DFT results

1. DyGaO3 in Pnma, (100) surface: r²SCAN+rVV10 (remark: about 0.7 eV less on a face of like energy; 4f levels left out) semi-local DFT electron affinity (EA) 2.37 eV, ionisation potential from a semi-local functional 7.15 eV
2. AgHg2GaS4 in I-42m, (001) slab: r²SCAN+rVV10 semi-local DFT electron affinity (EA) 5.03 eV, ionisation potential from a semi-local functional 5.56 eV
3. chalcopyrite CuAlS2 in I-42d, (101) surface: r²SCAN+rVV10 semi-local DFT electron affinity (EA) 3.38 eV, ionisation potential from a semi-local functional 5.60 eV
4. Ba6PtTi5O18 in P3m1, (10-10) slab: r²SCAN+rVV10 (remark: about 1.7 eV more on a face of like energy) semi-local DFT electron affinity (EA) 1.77 eV, ionisation potential from a semi-local functional 4.04 eV
5. SrTiGeO5 in P2_1/c, (100) slab: r²SCAN+rVV10 semi-local DFT electron affinity (EA) 3.73 eV, ionisation potential from a semi-local functional 7.07 eV
6. α-quartz-type BPO4, (11-24) slab: r²SCAN+rVV10 semi-local DFT electron affinity (EA) 2.59 eV, ionisation potential from a semi-local functional 10.66 eV
7. BaSiTeO6 in P312, (2-1-12) surface: r²SCAN+rVV10 (remark: about 0.5 eV more on a face of like energy) semi-local DFT electron affinity (EA) 2.88 eV, ionisation potential from a semi-local functional 7.13 eV
8. CsGaS2-mC16, (010) slab: r²SCAN+rVV10 semi-local DFT electron affinity (EA) 1.26 eV, ionisation potential from a semi-local functional 5.01 eV
9. Zn3SeS2 in Cc, (010) slab: r²SCAN+rVV10 semi-local DFT electron affinity (EA) 3.78 eV, ionisation potential from a semi-local functional 6.16 eV
10. HfGeTe4 in Cmc2_1, (010) slab: r²SCAN+rVV10 semi-local DFT electron affinity (EA) 4.20 eV, ionisation potential from a semi-local functional 4.54 eV
11. InTeS in P21/c, (110) surface: r²SCAN+rVV10 semi-local DFT electron affinity (EA) 4.95 eV, ionisation potential from a semi-local functional 5.06 eV
12. La3GaO6 in Cmc2_1, (110) slab: r²SCAN+rVV10 semi-local DFT electron affinity (EA) 0.72 eV, ionisation potential from a semi-local functional 5.12 eV
13. Ga2SnTe in I-42d, (110) slab: r²SCAN+rVV10 semi-local DFT electron affinity (EA) 4.02 eV, ionisation potential from a semi-local functional 4.57 eV
14. B2S2O9 in C2, (001) slab: r²SCAN+rVV10 semi-local DFT electron affinity (EA) 2.13 eV, ionisation potential from a semi-local functional 9.87 eV
15. Pb2UO5 in C2/c, (110) slab: r²SCAN+rVV10 semi-local DFT electron affinity (EA) 4.06 eV, ionisation potential from a semi-local functional 5.86 eV
16. Li2SnTeO6 in Pnn2, (100) slab: DFT (r2SCAN) semi-local DFT electron affinity (EA) 5.16 eV, ionisation potential from a semi-local functional 8.24 eV
17. Ga3AlO6 in R-3, (0001) slab: r²SCAN+rVV10 semi-local DFT electron affinity (EA) 2.69 eV, ionisation potential from a semi-local functional 6.93 eV
18. Ga4GeSb2Te in I-42m, (102) surface: r²SCAN+rVV10 semi-local DFT electron affinity (EA) 4.15 eV, ionisation potential from a semi-local functional 4.72 eV
19. As2Se3 in P2_1/c, (010) slab: r²SCAN+rVV10 semi-local DFT electron affinity (EA) 3.97 eV, ionisation potential from a semi-local functional 5.21 eV
20. tetradymite (Bi2Te2S) in R-3m, (0001) surface: r²SCAN+rVV10 semi-local DFT electron affinity (EA) 4.63 eV, ionisation potential from a semi-local functional 5.12 eV
21. CrVO4-type InPO4, (112) slab: r²SCAN+rVV10 semi-local DFT electron affinity (EA) 5.00 eV, ionisation potential from a semi-local functional 8.34 eV
22. Ca2ZrTiGe2O10 in P-1, (110) slab: r²SCAN+rVV10 semi-local DFT electron affinity (EA) 3.74 eV, ionisation potential from a semi-local functional 7.42 eV
23. K2TiSi3O9 in P63/m, (10-10) surface: r²SCAN+rVV10 semi-local DFT electron affinity (EA) 2.93 eV, ionisation potential from a semi-local functional 6.82 eV
24. Cu2Al2TeS3 in C2, (001) surface: r²SCAN+rVV10 semi-local DFT electron affinity (EA) 3.86 eV, ionisation potential from a semi-local functional 5.45 eV
25. Pb2O3 in P2_1/c, (100) slab: DFT (r2SCAN) semi-local DFT electron affinity (EA) 4.13 eV, ionisation potential from a semi-local functional 5.61 eV
26. LiGe2N3 in Cmc2_1, (110) slab: r²SCAN+rVV10 semi-local DFT electron affinity (EA) 2.32 eV, ionisation potential from a semi-local functional 5.98 eV
27. Sr5Nb3O12F in P6_3/m, (10-11) slab: r²SCAN+rVV10 (remark: about 0.4 eV less on a face of like energy; a learned potential puts a cut that couldn't be used 0.09 J/m² lower) semi-local DFT electron affinity (EA) 1.46 eV, ionisation potential from a semi-local functional 6.42 eV
28. GdV3O9 in C2/c, (10-1) slab: r²SCAN+rVV10 (remark: a learned potential puts a cut that couldn't be used 0.07 J/m² lower) semi-local DFT electron affinity (EA) 5.93 eV, ionisation potential from a semi-local functional 8.95 eV
29. AlN in Fm-3m, (100) slab: DFT (r2SCAN) semi-local DFT electron affinity (EA) -0.72 eV, ionisation potential from a semi-local functional 4.80 eV [experiment: AlN (P63mc): ionisation energy = 9.5 eV (air-exposed epitaxial film, unchanged after sputter and anneal, synchrotron ARUPS); AlN (wurtzite, P63mc): electron affinity = 1.9 eV (298 K)]
30. BaAlH5 in Pna2_1, (010) slab: DFT (r2SCAN) semi-local DFT electron affinity (EA) 1.60 eV, ionisation potential from a semi-local functional 4.78 eV
31. Na2VO3 in Pnma, (011) surface: r²SCAN+rVV10 semi-local DFT electron affinity (EA) 0.45 eV, ionisation potential from a semi-local functional 1.85 eV
32. InAlSb2 in P-4m2, (100) slab: r²SCAN+rVV10 semi-local DFT electron affinity (EA) 3.78 eV, ionisation potential from a semi-local functional 4.83 eV